HSE run on AgCu2 in Cm finished: density of electronic states g(E) within roughly 0.4 eV on either side of the Fermi level = 0.235 states/eV per atom